Task: estimate the RPBE result for a Ge dangling bond (backed by three Si) near the interface of SiO2 on relaxed Si0.75Ge0.25(001) (0.5 Å into the Si0.75Ge0.25 from interface 2, total charge 0, reaction: Ge• + HF → Ge-F + H) (remark: one path at one site in one model; the released atom ends up bonded, not free; the products have a lower arrangement; not checked against measurements).
Answer: reverse reaction barrier 1.13 eV and reaction energy (negative = exothermic) 0.05 eV